First-principles data

Crystal & Symmetry & Case & Functional & Remark & Surface energy σ [J m⁻²] \\
\hline
BaOsCoO$_{6}$(11-20) surface & No. 149 & 5.1 Å film & GGA-PBEsol & - & 0.68 \\
LaRuGe$_{3}$(100) surface & No. 107 & 8.8 Å film & HSE03+SOC & doubtful: it includes the strain energy of another functional's geometry & 1.20 \\
barium hafnium sulfide(10-10) surface & No. 167 & 8.1 Å film & HSE & - & 0.50 \\
GaAlAsSb & Pmm2 & (100) surface, 10.5 Å film & HISS & doubtful: it includes the strain energy of another functional's geometry & 0.72 \\
BeZnS2 & I-42d & (110) surface, 3.6 Å film & HSE & - & 0.41 \\
Ir$_{8}$Ni$_{3}$(001) surface & No. 12 & 9.3 Å film & MS0 & doubtful: it includes the strain energy of another functional's geometry & 3.81 \\
Ti$_{2}$RhN(11-20) surface & No. 166 & 7.3 Å film & HISS & doubtful: it includes the strain energy of another functional's geometry & 2.44 \\
K$_{2}$Pd$_{3}$Se$_{4}$(110) surface & No. 69 & 5.5 Å film & GGA-PBEsol & - & 0.68 \\
Sc$_{6}$Au$_{5}$Ga(010) surface & No. 65 & 14.3 Å film & MACE-MPA-0 (machine-learned potential) & - & 0.96 \\
Mg2ZnS2Se & Cmc21 & (110) surface, 6.0 Å film & DFT-LDA & - & 0.60 \\
KMnO4 & Pnma & (001) surface, 3.7 Å film & LDA+U & doubtful: it includes the strain energy of another functional's geometry & 0.24 \\
Y$_{2}$IrSi$_{2}$(010) surface & No. 12 & 6.3 Å film & HISS & doubtful: it includes the strain energy of another functional's geometry & 1.91 \\
CsMgBi(100) surface & No. 129 & 7.5 Å film & BLYP+D3(BJ) & doubtful: it includes the strain energy of another functional's geometry & 0.61 \\
Fe$_{5}$Pt$_{5}$Pd$_{2}$(100) surface & No. 12 & 12.1 Å film & GGA-PBEsol & - & 2.38 \\
La$_{4}$CoTe$_{2}$(100) surface & No. 139 & 9.7 Å film & GGA-PBEsol & - & 0.62 \\
AuAgIn(110) surface & No. 107 & 7.6 Å film & MACE-MPA-0 (machine-learned potential) & - & 0.42 \\
low-temperature orthorhombic sodium cyanide(001) surface & No. 59 & 9.7 Å film & GGA-PBEsol & - & 0.48 \\
Li2ZnSi & F-43m & (110) surface, 8.5 Å film & PBEsol+D3(BJ) & doubtful: it includes the strain energy of another functional's geometry & 1.28 \\
PbSn$_{4}$Se$_{5}$(100) surface & No. 12 & 6.1 Å film & SG4 & doubtful: it includes the strain energy of another functional's geometry & 0.43 \\
InAl$_{2}$NP$_{2}$(100) surface & No. 44 & 9.4 Å film & SG4 & doubtful: it includes the strain energy of another functional's geometry & 0.96 \\
CsRb4Br5 & I4/mmm & (110) surface, 6.9 Å film & PET-OMat-S (machine-learned potential) & - & 0.08 \\
Y$_{6}$AsSe$_{5}$(010) surface & No. 12 & 6.0 Å film & PET-OMAD-S (machine-learned potential) & - & 0.91 \\
HfCoSi2 & Cmcm & (001) surface, 3.9 Å film & HSE & doubtful: it includes the strain energy of another functional's geometry & 1.81 \\
FeSeS(001) surface & No. 198 & 11.0 Å film & r²SCAN & - & 1.03 \\